{"formula": "gas-phase reaction CH3C(CH2)CH3 → CH3CCH2 + CH3", "xc": "optB88-vdW//PBE0-D3(BJ)", "remark": "not checked against measurements", "ΔH_rxn at 298 K [kJ mol⁻¹]": 395.7}
{"formula": "*CCN → *C2 + *N over Ru(0001)", "xc": "harmonic transition-state theory on rev-vdW-DF2", "remark": "this method missed its lab check on barriers", "log10 k_fwd (s⁻¹) at 200 °C": 1.2, "log10 k_fwd (s⁻¹) at 300 °C": 3.1, "log10 k_fwd (s⁻¹) at 400 °C": 4.4, "log10 of the site-normalized backward rate constant in s⁻¹ at unit coverages, 300 °C": -4.2}
{"formula": "amorphous WO3 surface bearing 4.1 OH groups per square nanometer, a model of the native oxide on W metal", "case": "reaction MoOCl4 → MoOCl3* + Cl*, in-plane cell area 1.46 nm², pressure of the gas 10 Pa", "xc": "transition-state theory on optB88-vdW//r2SCAN+rVV10", "remark": "r2SCAN+rVV10 missed its lab check on sticking probabilities; one patch of a glass that a learned potential made; the product can fall back, so it assumes a further step that takes 1 s; with estimated vibrations", "log10 of the site-normalised net rate (s⁻¹) at 150 °C, parallel reactions not considered": -0.4, "log10 of the site-normalised net rate (s⁻¹) at 250 °C, parallel reactions not considered": -3.0, "log10 of the site-normalised net rate (s⁻¹) at 350 °C, parallel reactions not considered": -4.8, "log10 of the site-normalised net rate (s⁻¹) at 450 °C, parallel reactions not considered": -6.1}
{"formula": "amorphous In-Ga oxide (In:Ga = 1:2)", "case": "hydroxyl's O at interstitial H (charge +1)", "xc": "r2SCAN ΔSCF", "remark": "a learned potential made the glass; without the cell's charged background, about 0.2 eV higher per unit of positive charge; some sites include a lasting rearrangement of the glass", "ΔEB(O 1s) relative to the O average in the defect-free film (mean of 8 sites) [eV]": 1.05, "ΔBE(O 1s) relative to the O mean in the defect-free film (min of 8 sites) [eV]": 0.61, "O 1s chemical shift with respect to the average O 1s binding energy in the defect-free film, highest of 8 sites [eV]": 1.61}
{"formula": "dissociation step *RhCl(CO) → *RhCl + *CO on the (110) facet of RhAl terminated by both Al and Rh", "xc": "rev-vdW-DF2", "stretched Rh-C bond length in the TS geometry (bond breaking) [angstrom]": 2.59, "magnitude of the imaginary frequency at the transition state in the rigid-slab approximation [cm⁻¹]": 155, "transition-state net Bader charge of the adsorbate [e]": -1.48, "ZPE correction to the forward barrier [eV]": -0.03}
{"formula": "cubic In2O3", "case": "point defect Al_In, Wyckoff site 8a, coordination number 6 with O ligands, mean distance 2.18 Å, optimal growth conditions for this dopant, elemental-referenced chemical potentials -3.66 eV (Al) and -0.02 eV (In)", "xc": "r2SCAN with HSE06 band edges", "remark": "not checked against measurements", "formation energy E_f of the defect with charge +2 for a Fermi level at the top of the valence band [eV]": 0.06, "formation energy E_f of the defect with charge 0 for a Fermi level at the top of the valence band [eV]": 0.82, "formation energy with the Fermi level at midgap [eV]": 0.82}
{"formula": "CoH(PF3)4 adsorbate on CoSi2(111), Si-terminated", "xc": "rev-vdW-DF2", "remark": "this method missed its lab check on binding energies", "harmonic Gibbs free energy of adsorption at 10 Pa and 200 °C [eV]": 0.82, "harmonic Gibbs free energy of adsorption at 10 Pa and 300 °C [eV]": 1.10, "harmonic Gibbs free energy of adsorption at 10 Pa and 400 °C [eV]": 1.37}
{"formula": "bare m-HfO2(-111) surface", "case": "intact adsorbed SiCl4, adsorbed at an areal density of 0.76/nm²", "xc": "r2SCAN on r2SCAN+rVV10 geometries", "remark": "at best metastable, as a reacted form is lower", "adsorption-induced vacuum level shift ΔE_vac (relative to the surface without adsorbate) [eV]": 0.83}
{"formula": "conversion of SiF2(NH2)(NHSiH3) and H2O to SiH3(NH2) and SiF2(OH)(NH2) in an aqueous medium", "case": "1 M in pure H2O, no dissociation, no explicit solvent waters", "xc": "DLPNO-CCSD(T)/CBS//B3LYP-D4 plus ωB97M-V/SMD solvation", "remark": "checked against only a few measurements", "G(products) − G(reactants) at 25 °C [kJ mol⁻¹]": -31.8}
{"formula": "amorphous In-Ga-Zn oxide (In:Ga:Zn = 4:2:3)", "case": "O atom (bonded to 1 In, 1 Ga and 1 Zn; 3.05 Å from the defect) at an O vacancy holding one H (charge -1; as H on metal; the missing O was bonded to 2 In and 2 Zn; nearest metals Zn at 1.8 Å, Zn at 1.9 Å, In at 2.1 Å, In at 2.5 Å and Zn at 3.6 Å)", "xc": "DFT (r2SCAN)", "remark": "not checked against measurements; a learned potential made the glass; it may ionize in a larger cell; metals trap two of the electrons, and in HSE06 such forms are almost never as stable as charge +1; without the cell's charged background, about 0.2 eV higher per unit of positive charge; with the core hole its sign may differ", "ΔEB(O 1s, initial state) with respect to the pristine-film O average [eV]": -0.24, "initial-state O 1s core-level shift (CLS) from the same atom's binding energy in the pristine structure [eV]": 0.05}
{"formula": "gaseous InMe(iBu)", "case": "name: isobutyl(methyl)indium", "xc": "binary-encounter-Bethe (BEB) theory on Hartree-Fock orbitals with an ωB97M-V threshold", "remark": "not checked against measurements", "ionization rate constant Kiz for Maxwellian electrons at Te = 2 eV [m³/s]": 1.1e-15, "ionization rate constant Kiz for Maxwellian electrons at Te = 3 eV [m³/s]": 5.8e-15, "ionization rate constant Kiz for Maxwellian electrons at Te = 5 eV [m³/s]": 2.9e-14, "ionization rate constant Kiz for Maxwellian electrons at Te = 10 eV [m³/s]": 1.3e-13}
{"formula": "Al(CH3)3F/W(110)", "xc": "RPBE//rev-vdW-DF2", "remark": "the same calculation in rev-vdW-DF2 missed its lab check; a pose with a barely broken bond is lower; some starts fell apart, so it may be short-lived", "formation energy relative to Al(s), CH4(g), HF(g) and H2(g) [eV]": 0.69}
{"formula": "the gas-phase dissociation SnMe2(vinyl)⁻ → SnMe(vinyl)⁻ + CH3", "xc": "ωB97M-V//ωB97X-D3(BJ)", "remark": "not checked against measurements", "fragmentation energy at 0 K [eV]": 2.43}
{"formula": "wurtzite Al0.67Sc0.33N alloyed with Ga at 33.3% of the cation sites", "case": "stress-free, Sc16Al16Ga16N48 SQS supercell, one configuration", "xc": "hybrid DFT (HSE06)", "ε⊥^S (static, E ⊥ c)": 9.75, "c-axis static dielectric constant, strain-clamped": 12.62}
{"formula": "C_N substitutional defect at the 180° DW on (21-30) in wz-AlN", "case": "IDB* inversion domain boundary, kinks every 2½ unit cells, wall step by motion of these kinks, defect charge -1, 1 defect per 82 Å² of wall", "xc": "LDA on r2SCAN+rVV10 geometries", "remark": "not checked against measurements; uncorrected for its images' field, which can attract the wall", "activation energy of the single wall step that crosses the defect, taken in the easier direction [eV]": 0.825, "Eb (wall step through the defect, harder direction) [eV]": 0.825, "maximum cumulative energy rise as the domain wall passes the defect, easier direction [eV]": 1.039, "largest overall uphill energy for the domain wall to get past the defect, harder of the two directions [eV]": 1.049}
{"formula": "the reaction CH3C(CH2)NC(CH3)NCCH2* → CH2C(CH2)NC(CH3)NCCH2* + H* on Ni-terminated δ-Ni2Si(100) (axes b < a < c)", "xc": "harmonic transition-state theory on r2SCAN+rVV10//rev-vdW-DF2", "remark": "the same calculation in rev-vdW-DF2 missed its lab check on barriers", "log10 k_fwd (s⁻¹) at 200 °C": 6.4, "log10 k_fwd (s⁻¹) at 300 °C": 7.4, "log10 k_fwd (s⁻¹) at 400 °C": 8.2, "log10 of the site-normalized backward rate constant in s⁻¹ at unit coverages, 300 °C": 8.7, "log10 of the reactive sticking coefficient at 300 °C": 0.0}
{"formula": "hydroxylated α-cristobalite SiO2(101) (single silanols, 4.9 OH/nm²)", "case": "band of the antisymmetric Hf-O stretch of O bonded to C and Hf (one mode per cell) at the reacting site after the step O-H* + Hf(OMe)4 → O-Hf(OMe)3* + MeOH, 1.6 nm² per periodic cell", "xc": "rev-vdW-DF2", "remark": "not checked against measurements; the product may have lower forms; less sure, as it couples to atoms that were held", "infrared intensity per cell for polarization perpendicular to the surface [km/mol]": 3.4}
{"formula": "gaseous V(SH)⁻", "case": "quartet, anion of: (sulfanyl)vanadium", "xc": "ωB97X-D3(BJ)", "Hirshfeld partial charge on vanadium [e]": -0.55, "SH group Hirshfeld charge [e]": -0.45, "Hirshfeld spin population on the V atom": 2.95, "Hirshfeld spin population on the sulfanyl ligand": 0.05}
{"formula": "amorphous Ga-Zn oxide (Ga:Zn = 1:2)", "case": "O atom (neighbours Ga at 1.81 Å (which has 3 O), Zn at 1.99 Å (5 O), Zn at 2.03 Å (3 O), Zn at 2.11 Å (4 O); 2.68 Å from the defect) at an O vacancy holding one H (charge 0; as H on metal; the missing O was bonded to 2 Ga and 1 Zn; nearest metals Zn at 1.6 Å, Ga at 1.8 Å, Zn at 3.0 Å, Ga at 3.0 Å and Zn at 3.4 Å)", "xc": "LAK on r2SCAN geometries", "remark": "a learned potential made the glass; this form is never the stable one in HSE06", "local s spin magnetization inside the PAW sphere [electrons]": 0.004, "atomic p spin population (PAW sphere) [electrons]": 0.076}
{"formula": "InGaZnO4", "sg": "P2/m", "case": "Mg_Zn–Si_Ga, Ga and Zn ordered in rows, charge +1, atom: O with 1 Si at 1.63 Å, 1 Mg at 2.01 Å and 1 Zn at 2.05 Å, 1.6 Å from the defect", "xc": "r2SCAN ΔSCF", "remark": "such values missed their lab check", "O 1s XPS chemical shift vs. the equivalent site in the defect-free crystal [eV]": 0.90, "O 1s core-level binding energy shift relative to the average over O sites in the perfect crystal [eV]": 0.97, "initial-state component of the oxygen 1s XPS chemical shift, referenced to the same crystallographic site in the defect-free host [eV]": 0.29, "ΔEB(O 1s) due to final-state effects (vs. the same site in the pristine host) [eV]": 0.61}
{"formula": "antipolar orthorhombic (Pbca) Hf0.5Zr0.5O2 with Ga on 3.12% of the cation sites and F on 1.56% of the anion sites", "case": "stress-free, one quasi-random Zr16Hf15GaO63F cell", "xc": "r2SCAN+rVV10", "cell volume per cation [Å3]": 33.17}
{"formula": "isolated Rh adatom on Rh(111) biaxially stretched by 3%", "xc": "transition-state theory on r2SCAN+rVV10 with PBEsol's prefactor", "remark": "not checked against measurements; functionals disagree on its spin; the slab's magnetism may be an artefact", "rate constant k_hop(25 °C) per path, easiest direction [s⁻¹]": 5e+08, "rate constant k_hop(100 °C) per path, easiest direction [s⁻¹]": 3e+09, "rate constant k_hop(250 °C) per path, easiest direction [s⁻¹]": 2.3e+10, "rate constant k_hop(400 °C) per path, easiest direction [s⁻¹]": 6.9e+10}
{"formula": "Y/Al co-doped CaTiO3 perovskite (3 Y replacing Ca and 3 Al replacing Ti per 8 f.u.)", "case": "one quasirandom arrangement, vanishing stress tensor, sp. gr. P1, pseudocubic directions labeled so that a ≤ b ≤ c", "xc": "DFT-PBEsol", "remark": "the same calculation in r2SCAN+rVV10 missed its lab check; the perovskite cell's tilts and polarity may come from its cation order; the cell is polar, so this may be a frozen ferroelectric's response", "soft TO mode frequency for E ∥ a [cm⁻¹]": 113, "soft-mode frequency along the b axis [cm⁻¹]": 100, "frequency of the c-polarised soft phonon [cm⁻¹]": 136, "proportion of the ionic dielectric response along a arising from the soft phonon": 0.23, "ratio of the soft-mode dielectric strength to the ionic permittivity along b": 0.11, "relative contribution of the soft mode to the lattice dielectric constant along c": 0.10}
{"formula": "amorphous mixed oxide of indium, gallium and zinc in the atomic proportions 4:1:1", "case": "O atom (neighbours Ga at 1.87 Å (which has 5 O), In at 2.10 Å (6 O), In at 2.10 Å (5 O); 2.39 Å from the defect) at an O vacancy (charge +2; the missing O was bonded to 3 In and 1 Zn; nearest metals In at 2.4 Å, In at 2.4 Å, In at 2.5 Å, Zn at 2.5 Å and Zn at 3.2 Å)", "xc": "r2SCAN with half a core hole", "remark": "such values missed their lab check; a learned potential made the glass", "defect-induced shift of the same atom's O K-edge onset [eV]": -0.24, "O K-edge XAS centroid shift vs. the same atom in the defect-free structure [eV]": 0.15}